Task: estimate the CAM-B3LYP result for ScSiTe₃ (space group R3̄).
Answer: calculated band gap Eg 3.84 eV

Task: estimate the r2SCAN+D3(BJ) result for ZrGeO₄ (space group P4/nbm) ((001)-plane biaxial strain: +1%) (remark: doubtful).
Answer: electron effective mass 1.78 m₀

Task: estimate the MACE-MPA-0 (machine-learned potential) result for Sc₂InGaO₆ (space group R3).
Answer: atomic volume 11.8 Å³/atom

Task: estimate the HSE06+D3(BJ) result for C10H10Br4N2Zn (space group P21/c) (on the lattice of C10H10Cl4N2Zn) (remark: doubtful).
Answer: directionally averaged hole effective mass (harmonic mean) 3.669 m₀

Task: estimate the HSE06+D3(BJ) result for V₃ReS₆Se₂ (space group Imm2) (with the lattice vectors of Ta₃ReS₆Se₂).
Answer: total magnetic moment per atom 0.19 μB/atom

Task: estimate the DD-RSH-CAM result for Ba₃ZrTi₂O₉ (space group Amm2) (12 GPa).
Answer: calculated minimum direct band gap 4.758 eV

Task: estimate the HSE06 result for LiAuH₂S₂ (space group Pm).
Answer: calculated band gap Eg 1.78 eV

Task: estimate the r2SCAN result for KBiSSe (space group R3m) (ordered, space group R3m, 33% unlike pairs).
Answer: atomic volume 28.9 Å³/atom

Q: What does PBEsol give for NaAgIn2Se4 (space group Ama2)?
A: The ΔEf is -0.49 eV/atom.

Q: What does PBEsol give for W₃Pd₂ (space group I4/mmm) ((110)-plane biaxial strain: +3%)?
A: The density of states within about 0.2 eV of the Fermi energy is 0.765 states/eV per atom and the mean in-plane stress σ∥ (positive = tensile) is 2.790 GPa.

Task: estimate the PBE result for Mg2Mn2RuAu (space group P6222).
Answer: maximum local spin moment 3.810 μB

Task: estimate the LAK result for N (space group Immm) (at 3 GPa).
Answer: median of the optical transition energies 11.73 eV

Task: estimate the PBEsol result for InAlS3 (space group P63/mmc) (+2% biaxial strain in the (10-10) plane, other dimensions held) (remark: without LO-TO splitting).
Answer: highest-frequency Γ mode without LO–TO splitting 430 cm⁻¹

Task: estimate the PBEsol result for BaAg₂SiTe₃Se (space group Cmm2).
Answer: ΔEf -0.55 eV/atom

Q: What does r2SCAN+rVV10 give for HgRhF₆ (space group R3̄)?
A: The atomic volume is 13.5 Å³/atom.

Task: estimate the PBEsol result for VHg (space group P2₁/m) (with the lattice vectors of VAu).
Answer: average distance from each atom to its closest neighbor 2.534 angstrom and average nearest-neighbor distance at the 12-coordinate Hg site 2.861 angstrom